Computed values

Crystal	Space group	Method	Result
Cd1 Ir1 La1	Cmcm	DFT-r2SCAN	reflectance dip wavelength 560 nm; reflectivity at the dip wavelength 52 %
Hf3 Se4	P6_3/m	DFT-HSE06	calculated electronic band gap 0.0 eV